| compound | system | functional | remark | thermochemical threshold energy at 0 K [eV] |
|---|---|---|---|---|
| dissociation of an isolated BH2I molecule into BHI and H⁻ upon capture of a free electron | - | ωB97M-V//ωB97X-D3(BJ) | not checked against measurements | 3.71 |
| the gas-phase ion-pair formation e⁻ + BCl(NMe3) → BCl⁻ + NMe3⁺ + e⁻ | - | PBE0-D3(BJ)//ωB97X-D3(BJ) | not checked against measurements | 8.07 |
| gas-phase dissociative ionization e⁻ + IrMe(CO)4 → Ir(CO)4 + CH3⁺ + 2 e⁻ | - | ωB97M-V//ωB97X-D3(BJ) | not checked against measurements | 12.11 |
| the gas-phase dissociative ionization e⁻ + ReO2F2 → ReO2F⁺ + F + 2 e⁻ | - | PBE0-D3(BJ)//ωB97X-D3(BJ) | not checked against measurements | 14.36 |
| gas-phase dissociative electron attachment e⁻ + InMe3(OH2) → InMe3⁻ + H2O | - | ωB97M-V//ωB97X-D3(BJ) | not checked against measurements | 0.19 |
| Co⁻ production from gas-phase CoCl by electron attachment with Cl atom loss | - | PBE0-D3(BJ)//ωB97X-D3(BJ) | not checked against measurements; the double hybrid and the other functionals disagree | 3.01 |
| gas-phase dissociative electron attachment e⁻ + Zr(MeCp)Me(OMe) → Zr(MeCp)Me⁻ + OCH3 | - | r²SCAN-D4//ωB97X-D3(BJ) | not checked against measurements; a ground state's spin is unsure | 4.35 |
| dissociation of an isolated CHFBrI molecule into CHFBr and I⁻ upon capture of a free electron | - | CCSD(T)//ωB97X-D3(BJ) | not checked against measurements | -0.87 |
| Cl-loss channel forming YClBr⁻ in DEA to gaseous YCl2Br | - | r²SCAN-D4//ωB97X-D3(BJ) | not checked against measurements | 4.09 |
| gas-phase ion-pair formation e⁻ + dmamp → (CH3)2NCH2C(CH3)2⁺ (rearranged) + O⁻ + e⁻ | parent molecule: 1-dimethylamino-2-methyl-2-propoxyl radical | B2GP-PLYP-D3(BJ)//ωB97X-D3(BJ) | not checked against measurements | 7.78 |
| electron-impact ion-pair formation from gas-phase MoI5 giving MoI4⁺ and I⁻ | - | ωB97M-V//ωB97X-D3(BJ) | not checked against measurements | 5.66 |
| gas-phase dissociative ionization e⁻ + InMe3(thf) → InMe3⁺ + THF + 2 e⁻ | thf: tetrahydrofuran | B2GP-PLYP-D3(BJ)//ωB97X-D3(BJ) | not checked against measurements | 8.58 |
| gas-phase dissociative electron attachment e⁻ + AlMe(OH2) → Al(OH2) + CH3⁻ | - | PBE0-D3(BJ)//ωB97X-D3(BJ) | not checked against measurements; a structure keeps a stray imaginary mode | 2.95 |
| gas-phase ion-pair formation e⁻ + BMe2(NCO) → BMe2⁺ + NCO⁻ + e⁻ | - | CCSD(T)//ωB97X-D3(BJ) | not checked against measurements | 8.35 |
| electron-attachment-induced fragmentation of gaseous Al(CF3) into CF3⁻ and a neutral aluminum atom | - | ωB97M-V//ωB97X-D3(BJ) | not checked against measurements | 1.37 |
| formation of Mn(CO)5⁻ and neutral Mn(CO)5 by electron attachment to gas-phase Mn2(CO)10 | - | PBE0-D3(BJ)//ωB97X-D3(BJ) | not checked against measurements | -0.89 |
| gas-phase dissociative electron attachment e⁻ + GeHMeCl → GeHMe⁻ + Cl | - | B2GP-PLYP-D3(BJ)//ωB97X-D3(BJ) | not checked against measurements | 2.38 |
| gas-phase dissociative ionization e⁻ + MePO3H2 → PO(OH)2 + CH3⁺ + 2 e⁻ | parent molecule: methylphosphonic acid | CCSD(T)//ωB97X-D3(BJ) | not checked against measurements | 13.79 |
| gas-phase dissociative ionization e⁻ + MoCl5(NMe3) → MoCl4(NMe3) + Cl⁺ + 2 e⁻ | - | B2GP-PLYP-D3(BJ)//ωB97X-D3(BJ) | not checked against measurements | 14.64 |
| the gas-phase ion-pair formation e⁻ + Ru(EtCp)Me(CO)2 → Ru(EtCp)(CO)2⁺ (rearranged) + CH3⁻ + e⁻ | - | r²SCAN-D4//ωB97X-D3(BJ) | not checked against measurements | 9.07 |
| process ScOCl(g) + e⁻ → ScCl(g) + O⁺(g) + 2e⁻ | - | ωB97M-V//ωB97X-D3(BJ) | not checked against measurements; a ground state's spin is unsure; spin-contaminated | 20.69 |
| reaction CH2=CHCN(g) + e⁻ → CH2CCN⁺(g) + H(g) + 2e⁻ | parent molecule: acrylonitrile | ωB97M-V//ωB97X-D3(BJ) | - | 13.68 |
| gas-phase ion-pair formation e⁻ + GeMeBr → GeMe⁺ + Br⁻ + e⁻ | - | PBE0-D3(BJ)//ωB97X-D3(BJ) | not checked against measurements | 7.36 |
| gas-phase dissociative electron attachment e⁻ + Ag(allyl) → Ag⁻ + allyl | - | ωB97M-V//ωB97X-D3(BJ) | not checked against measurements | 0.17 |
| process TiOBr(g) + e⁻ → TiO(g) + Br⁺(g) + 2e⁻ | - | PBE0-D3(BJ)//ωB97X-D3(BJ) | not checked against measurements | 15.68 |
| GeFCl⁺ + Cl + 2e⁻ channel in electron ionization of gaseous GeFCl2 | - | PBE0-D3(BJ)//ωB97X-D3(BJ) | not checked against measurements | 12.53 |
| the gas-phase dissociative ionization e⁻ + PI3 → PI2 + I⁺ + 2 e⁻ | - | ωB97M-V//ωB97X-D3(BJ) | not checked against measurements | 12.13 |
| gas-phase ion-pair formation e⁻ + Mo(CO)3(CNMe) → Mo(CO)3⁺ + CNMe⁻ (as loosely held pieces) + e⁻ | CNMe: methyl isocyanide | r²SCAN-D4//ωB97X-D3(BJ) | not checked against measurements | 10.20 |
| the gas-phase dissociative ionization e⁻ + PdOF → PdF + O⁺ + 2 e⁻ | - | B2GP-PLYP-D3(BJ)//ωB97X-D3(BJ) | not checked against measurements | 16.37 |
| the gas-phase ion-pair formation e⁻ + SiF3I → SiF3⁺ + I⁻ + e⁻ | - | B2GP-PLYP-D3(BJ)//ωB97X-D3(BJ) | not checked against measurements | 9.53 |
| polar dissociation of an isolated InCl3(CO) molecule to InCl3⁻ and CO⁺ by electron impact | - | r²SCAN-D4//ωB97X-D3(BJ) | not checked against measurements | 11.67 |
| dissociative electron attachment to gas-phase W(NH2) giving W⁻ + NH2 | - | CCSD(T)//ωB97X-D3(BJ) | not checked against measurements; a ground state's spin is unsure | 2.71 |